Computed values

compound; space group; system; functional; remark; activation energy of diffusion at a fixed vacancy concentration [eV]
AlOs; Pm-3m; copper diffusing by the vacancy mechanism, on the Al sublattice, in a pair with one Al vacancy; RPBE on r2SCAN geometries; "the same calculation in r2SCAN missed its lab check; an upper bound; a lower path may be missing"; 2.83
AlRu; Pm-3m; scandium diffusing by the vacancy mechanism, on the Al sublattice, in a pair with one Al vacancy; PBEsol on r2SCAN geometries; "the same calculation in r2SCAN missed its lab check; a structure wasn't relaxed in its final electronic state; an upper bound; the vacancy wasn't relaxed in its final electronic state"; 3.20
TaC; Fm-3m; Ir migration by the vacancy mechanism, on Ta's site, paired with a vacancy of Ta; r2SCAN; this method missed its lab check; 4.28
Ni2Si; Pnma; hafnium diffusing by the vacancy mechanism, at a Ni lattice site with a paired Ni vacancy, cell axes ordered b < a < c; PBEsol on r2SCAN geometries; the same calculation in r2SCAN missed its lab check; 1.48
AlRh; Pm-3m; sodium diffusing by the vacancy mechanism, on the Rh sublattice, in a pair with one Rh vacancy; RPBE on r2SCAN geometries; "the same calculation in r2SCAN missed its lab check; an upper bound"; 3.01
Nb2N; P-31m; potassium diffusing by the vacancy mechanism, on the Nb sublattice, in a pair with one Nb vacancy; RPBE on r2SCAN geometries; the same calculation in r2SCAN missed its lab check; 2.79
Ti2N; P42/mnm; calcium diffusing by the vacancy mechanism, on the Ti sublattice, in a pair with one Ti vacancy; PBEsol on r2SCAN geometries; the same calculation in r2SCAN missed its lab check; 2.06
Al3Nb; I4/mmm; palladium diffusing by the vacancy mechanism, on the Al sublattice, in a pair with one Al vacancy; PBEsol on r2SCAN geometries; the same calculation in r2SCAN missed its lab check; 2.20
IrSi; Pnma; magnesium diffusing by the vacancy mechanism, at a Si lattice site with a paired Si vacancy, cell axes ordered b < a < c; RPBE on r2SCAN geometries; "the same calculation in r2SCAN missed its lab check; an upper bound"; 0.90
ZrC; Fm-3m; Sc migration by the vacancy mechanism, on Zr's site, paired with a vacancy of Zr; r2SCAN; "this method missed its lab check; a lower path may be missing"; 4.69
NbB2; P6/mmm; zirconium diffusing by the vacancy mechanism, on the Nb sublattice, in a pair with one Nb vacancy; optB86b-vdW on r2SCAN geometries; the same calculation in r2SCAN missed its lab check; 6.06
VN; P-6m2; Nb migration by the vacancy mechanism, on V's site, paired with a vacancy of V; optB86b-vdW on r2SCAN geometries; the same calculation in r2SCAN missed its lab check; 2.38
Pd2Si; P-62m; chromium diffusing by the vacancy mechanism, on the Pd sublattice, in a pair with one Pd vacancy; r2SCAN; this method missed its lab check; 1.05
HfN; Fm-3m; zirconium diffusing by the vacancy mechanism, on the Hf sublattice, in a pair with one Hf vacancy; RPBE on r2SCAN geometries; the same calculation in r2SCAN missed its lab check; 4.44
RhSi; Pnma; cadmium diffusing by the vacancy mechanism, at a Si lattice site with a paired Si vacancy, cell axes ordered b < a < c; RPBE on r2SCAN geometries; the same calculation in r2SCAN missed its lab check; 0.65
MoC; P-6m2; Be migration by the vacancy mechanism, on C's site, paired with a vacancy of C; r2SCAN; this method missed its lab check; 2.09